When the reaction O-[C4H12NSi]* + Mo(NMe2)4 → O-Mo(NMe2)3* + [C4H12NSi]NMe2 (Mo(NMe2)4 = tetrakis(dimethylamido)molybdenum) at a full inhibitor layer of bis(dimethylamino)dimethylsilane (bound by SiMe2(NMe2)2 + H* → SiC4H12N* + C2H7N; 2.1 per nm²), less one molecule per cell, on OH-terminated amorphous SiO₂ (4.1 OH nm⁻²) (1.45 nm² cell) is calculated with r²SCAN+rVV10 (remark: not checked against measurements; an unconfirmed saddle; one patch of a glass that a learned potential made; the reference layer relaxed to a lower form; the slab has a lower form), the saddle-point energy relative to the isolated reactants is 1.34 eV and the transition-state energy relative to the adsorbed state is 2.03 eV.
We ran transition-state theory on ωB97M-V//r²SCAN+rVV10 on the reaction CHO2* + H2O → HCOOH + OH* at a full inhibitor layer of HCOOH (bound by HCOOH + OH* → CHO2* + H2O; 6.7 per nm²) on OH-terminated amorphous HfO₂ (6.7 OH nm⁻²) (1.19 nm² cell, gas at 10 Pa) (remark: r2SCAN+rVV10 missed its lab check on layers' densities and losses; a higher saddle may lie on the way; an unconfirmed saddle; one patch of a glass that a learned potential made; the loss may only thin the layer; with estimated vibrations) and found that its base-10 logarithm of the per-site net rate in s⁻¹ at 150 °C, assuming no competing reactions is -4.3, its base-10 logarithm of the per-site net rate in s⁻¹ at 250 °C, assuming no competing reactions is -2.9, its base-10 logarithm of the per-site net rate in s⁻¹ at 350 °C, assuming no competing reactions is -1.9 and its base-10 logarithm of the per-site net rate in s⁻¹ at 450 °C, assuming no competing reactions is -1.1.
We ran optB88-vdW//r²SCAN+rVV10 on the reaction [C2H5S2]* + Ru(tmm)(CO)3 → [C2H5S2]Ru(tmm)(CO)2* + CO (Ru(tmm)(CO)3 = tricarbonyl(trimethylenemethane)ruthenium) at a full inhibitor layer of 1,2-ethanedithiol (bound by ethanedithiol → C2H5S2* + ½ H2; 3.4 per nm²), less one molecule per cell, on pristine TiN(100) (1.78 nm² cell) (remark: not checked against measurements; other bonds change too; the reference layer relaxed to a lower form) and found that its ΔE, separated reactants → adsorbed products is -0.30 eV and its net reaction energy with reactants and products at infinite separation is -0.04 eV.